formula, symmetry, system, method, remark, result, measured
La2BeGeO6, Fm-3m, (111) surface, r2SCAN, -, ionization potential 4.75 eV, -
K2N8Ta5, "P2/m, monoclinic", -, r2SCAN, -, magnetization M 0.00 μ_B/atom, -
MgCoCrO4, P4122, -, r2SCAN, -, bulk elastic modulus 200 GPa, -
Au18Ba3Rb2, "R-3m, rhombohedral", -, r2SCAN+rVV10, -, shear modulus G 20 GPa; Young's modulus E 53 GPa, -
B2Ga2Mn5, "Cmce, orthorhombic", (100) surface plane, r2SCAN, "on (100), next to Ga and Mn", "r2SCAN activation energy for N2 dissociation from the gas phase 1.16 eV; DFT-r2SCAN energy of side-by-side N2 dissociation products -1.07 eV; ETS(N2 dissociation, r²SCAN) 1.160 eV", -
LaO3Sc, "P6_3/mmc, hexagonal", (10-11) surface plane, r2SCAN, -, surface formation energy 0.90 J m-2, -
C26Lu6Zr21, "I4mm, tetragonal", -, r2SCAN, -, magnetization M 0.02 μ_B/atom, -
Rb3Lu2Sc7Te12, C2/m, -, PBEsol, -, shear modulus G 24 GPa; Young's modulus E 61 GPa, -
LiNi4CoO6, C2/m, (131) surface, RPBE, -, H adsorption energy (RPBE) -0.33 eV, -
CaF2, P42/mnm, -, HSE06, -, calculated band gap 8.93 eV, CaF2 (Fm-3m): band gap = 12.1 eV (bulk)
BeSe, "P2/m, monoclinic", -, r2SCANh, -, calculated band gap 1.92 eV, BeSe (F-43m): band gap = 4.0 eV
O11S2Sb2, "R32, rhombohedral", -, r2SCAN+rVV10, -, enthalpy of formation -1.38 eV/atom, -